DFT results

orthorhombic Zr3SeS [Cmcm] by HSE06 hybrid DFT -> ΔE_f -1.29 eV/atom
trigonal Zr6CO2 [P-31m] by SevenNet-0 (machine-learned potential) -> ΔE_f -1.32 eV/atom
tetragonal Co3Fe4 [I4/mmm] by MACE-MPA-0 (machine-learned potential) -> ΔE_f -0.05 eV/atom
orthorhombic Mg2Ba2SiGe [Pmc21] by DFT-LDA -> ΔE_f -0.50 eV/atom